Computed values

Formula	Space group	Case	Theory	Strain normal to the (0001) plane [%]
ReMo3S8	No. 187	-3% isotropic strain within the (0001) plane	PBE+D3(BJ)	1.878
NbTaLi2O6	No. 146	-1.2% isotropic strain within the (0001) plane	DFT-PBE	0.680